First-principles data

When trigonal B2Al4P5As (space group P3m1, No. 156) ((0001) biaxial strain, ε = +0.75%) is calculated with CHGNet 0.3.0 (machine-learned potential), the lowest optical phonon frequency at Γ (imaginary shown as negative) is 23.82 1/cm.